When Cu3Au13 [No. 38] is calculated with HSE, the density of electronic states g(E) within roughly 0.4 eV on either side of the Fermi level is 0.240 states/eV per atom.

When a neutral vacancy on the Sc sublattice (V_Sc) (site 1 of 2) in Sc2PBi [No. 160] (calculated in a cell of 28 atoms) is calculated with GGA-PBEsol, the density of electronic states g(E) within roughly 0.4 eV on either side of the Fermi level is 0.592 states/eV per atom.

When AlMo2SiGe2 [No. 38] is calculated with r²SCAN, the density of electronic states g(E) within roughly 0.4 eV on either side of the Fermi level is 0.383 states/eV per atom and the formation energy referenced to the I4mm phases of MoAlGe and MoSiGe is -12.87 meV per atom.

We ran HSE on C replacing P (C_P) (site 2 of 2) in La6As2P3S [No. 2] (substitution level 1/9) and found that its density of electronic states g(E) within roughly 0.4 eV on either side of the Fermi level is 0.149 states/eV per atom.

We ran r²SCAN on a neutral vacancy on the Au sublattice (V_Au) in Zn3AuSr2 [No. 69] (calculated in a cell of 36 atoms) and found that its density of electronic states g(E) within roughly 0.4 eV on either side of the Fermi level is 0.596 states/eV per atom.

When Al6Cu2CoRh [No. 156] is calculated with WC, the density of electronic states g(E) within roughly 0.4 eV on either side of the Fermi level is 0.344 states/eV per atom.

When Ag3Au3Mg2 [No. 71] is calculated with GGA-PBEsol, the density of electronic states g(E) within roughly 0.4 eV on either side of the Fermi level is 0.281 states/eV per atom.

We ran GGA-PBEsol on a neutral vacancy on the Sr sublattice (V_Sr) in In5Sr [No. 191] (calculated in a cell of 36 atoms) (remark: doubtful) and found that its density of electronic states g(E) within roughly 0.4 eV on either side of the Fermi level is 0.506 states/eV per atom.

We ran AM05 on Y3IrNi2Al3 [P-62m] and found that its density of electronic states g(E) within roughly 0.4 eV on either side of the Fermi level is 0.774 states/eV per atom.

We ran r²SCAN on P substituting for C in HfW2C2 [R-3m] (1 in 14) and found that its density of electronic states g(E) within roughly 0.4 eV on either side of the Fermi level is 0.410 states/eV per atom.

When Sc2TaBC [C2] is calculated with MS-B86bl, the density of electronic states g(E) within roughly 0.4 eV on either side of the Fermi level is 0.505 states/eV per atom.

We ran MVS on In replacing Si (In_Si) in Fe3Si [No. 194] (dopant: In, 16.7%) and found that its density of electronic states g(E) within roughly 0.4 eV on either side of the Fermi level is 0.608 states/eV per atom, its spin polarisation in the vicinity of the Fermi level is -41.17 %, its total spin magnetic moment of the cell is 44.82 μB and its maximum spin magnetic moment on a single atom is 2.597 μB.

When Mg replacing Zn (Mg_Zn) (site 3 of 3) in Zn6Sr5 [No. 12] (substitution level 1/18) is calculated with r²SCAN, the density of electronic states g(E) within roughly 0.4 eV on either side of the Fermi level is 0.793 states/eV per atom.

We ran r²SCAN on a neutral vacancy on the Mg sublattice (V_Mg) (13-fold site) in PtRh2Mg5 [No. 55] (calculated in a cell of 32 atoms) and found that its density of electronic states g(E) within roughly 0.4 eV on either side of the Fermi level is 0.348 states/eV per atom.

We ran r2SCAN+SOC on ZrPd6Si4 [P-6m2] and found that its density of electronic states g(E) within roughly 0.4 eV on either side of the Fermi level is 0.377 states/eV per atom.

We ran GGA-PBEsol on As replacing Ge (As_Ge) (9-fold site) in Pd2Sc3Ge4 [No. 12] (substitution level 1/12) and found that its density of electronic states g(E) within roughly 0.4 eV on either side of the Fermi level is 0.381 states/eV per atom.

We ran r²SCAN on Al4RhGe [No. 141] and found that its density of electronic states g(E) within roughly 0.4 eV on either side of the Fermi level is 0.256 states/eV per atom.

We ran r2SCAN+rVV10 on Pb replacing Ga (Pb_Ga) in Ga2Ba3Ge2 [No. 71] (substitution level 1/10) and found that its density of electronic states g(E) within roughly 0.4 eV on either side of the Fermi level is 0.377 states/eV per atom.

We ran GGA-PBEsol on Ti8SiC3 [No. 166] and found that its density of electronic states g(E) within roughly 0.4 eV on either side of the Fermi level is 0.699 states/eV per atom.

When Sb substituting for Si (site 2 of 3) in Fe11Si5 [Pm-3m] (20% Sb) is calculated with r2SCAN+SOC, the density of electronic states g(E) within roughly 0.4 eV on either side of the Fermi level is 0.637 states/eV per atom, the total spin magnetic moment of the cell is 23.9 μB, the maximum spin magnetic moment on a single atom is 2.830 μB and the maximum absolute site-resolved orbital moment m_orb is 0.047 μB.

When Ir replacing Nb (Ir_Nb) in A15 AlNb3 (substitution level 1/24) is calculated with GGA-PBEsol, the density of electronic states g(E) within roughly 0.4 eV on either side of the Fermi level is 1.127 states/eV per atom.

We ran r²SCAN on Fe substituting for Sn in RuSn2 [I4/mcm] (1 in 16) and found that its density of electronic states g(E) within roughly 0.4 eV on either side of the Fermi level is 0.604 states/eV per atom, its spin polarisation in the vicinity of the Fermi level is -1.12 %, its total spin magnetic moment of the cell is 3.636 μB and its maximum spin magnetic moment on a single atom is 3.375 μB.

When Na replacing K (Na_K) in TcK2F6 [No. 147] (substitution level 1/6) is calculated with OFR2 (remark: doubtful: the average over energy may be far from the value at the Fermi level itself, and can even change the other way), the density of electronic states g(E) within roughly 0.4 eV on either side of the Fermi level is 0.918 states/eV per atom.

When a neutral vacancy on the Mo sublattice (V_Mo) in MoW3NbC5 [No. 156] (calculated in a cell of 40 atoms) is calculated with optB86b-vdW, the density of electronic states g(E) within roughly 0.4 eV on either side of the Fermi level is 0.316 states/eV per atom.

When Pt2Si3 [No. 194] is calculated with LDA (VWN), the density of electronic states g(E) within roughly 0.4 eV on either side of the Fermi level is 0.292 states/eV per atom.

We ran GGA-PBEsol on a neutral vacancy on the Nb sublattice (V_Nb) (site 1 of 5) in FeWNb14 [No. 123] (calculated in a cell of 32 atoms) and found that its density of electronic states g(E) within roughly 0.4 eV on either side of the Fermi level is 1.147 states/eV per atom.

When As substituting for P in Ti8C3P2N3 [P-3m1] (12.5% As) is calculated with SOGGA, the density of electronic states g(E) within roughly 0.4 eV on either side of the Fermi level is 0.345 states/eV per atom.

When Sc replacing Pu (Sc_Pu) in Al2Pd5Pu [No. 12] (substitution level 1/4) is calculated with r²SCAN, the density of electronic states g(E) within roughly 0.4 eV on either side of the Fermi level is 0.420 states/eV per atom, the spin polarisation in the vicinity of the Fermi level is 15.23 %, the total spin magnetic moment of the cell is 4.78 μB and the maximum spin magnetic moment on a single atom is 4.927 μB.

When SnInSb [No. 156] is calculated with SOGGA11, the density of electronic states g(E) within roughly 0.4 eV on either side of the Fermi level is 0.412 states/eV per atom.

We ran GGA-PBEsol on Ag replacing Rh (Ag_Rh) in RhMoZrHf [No. 99] (substitution level 1/8) and found that its density of electronic states g(E) within roughly 0.4 eV on either side of the Fermi level is 0.766 states/eV per atom.

We ran GGA-PBEsol on Nb2Ti8C7N [No. 1] (short dopant–dopant distance) and found that its density of electronic states g(E) within roughly 0.4 eV on either side of the Fermi level is 0.378 states/eV per atom and its pair binding energy (negative = bound) is 0.032 eV.

We ran BLYP on YPt2Ge [P63/mmc] and found that its density of electronic states g(E) within roughly 0.4 eV on either side of the Fermi level is 0.424 states/eV per atom.